DFT results

When chlorine incorporated on the sulfur sublattice (Cl(S)) (site 1 of 3) in Ba2CdS3 (barium cadmium sulfide) (#62) (sublattice concentration 1/24) is calculated with HSE06, the calculated width of the largest electronic gap close to EF is 2.888 eV and the calculated HOMO-LUMO energy gap ΔEHL is 0.000 eV.
We ran PET-OMat-S (machine-learned potential) on a neutral Ag vacancy (site 4 of 4) in Ag4CuIn (P3m1) (24-atom cell, from the pure elements) and found that its defect formation enthalpy ΔHf is 0.87 eV.